DFT results

formula, system, theory, remark, "energy required to push the molecule through the adsorbed layer, relative to the gas [eV]"
SiH3CH3 on TaSi2(10-12) with Si termination and an Br precoverage of 7.9 per nm², periodic surface cell of 1.53 square nanometres, optB88-vdW//rev-vdW-DF2, "the layer has a lower arrangement that the search missed; may include a further rebuilding of the surface; a rough estimate, and no saddle; the path's top lies elsewhere", 1.08
Al(N(CH3)2)3 adsorbed on Al/Sc-terminated Al3Sc(111) precovered with 2.0 acac per nm², "2.03 nm² cell, acac: acetylacetonate", r2SCAN+rVV10//rev-vdW-DF2, "a rough estimate, and no saddle; the path's top lies elsewhere", -0.08
SiH2Cl2 adsorbed on Si-terminated Mo3Si(110) precovered with 8.9 Cl per nm², 1.35 nm² cell, r2SCAN+rVV10//rev-vdW-DF2, "a rough estimate, and no saddle; the path's top lies elsewhere", 1.69